Calculated properties

compound	space group	system	theory	result
germanium antimonide	#225	-	optB88-vdW	N(E) within ~0.2 eV of E_F 0.489 states/eV per atom; mean carrier speed at the Fermi energy 14.43 10⁵ m/s
BaNi2As2	#12	(0 0 1)-oriented surface, 7.8 Å slab	DFT (r2SCAN)	N(E) within ~0.2 eV of E_F 0.520 states/eV per atom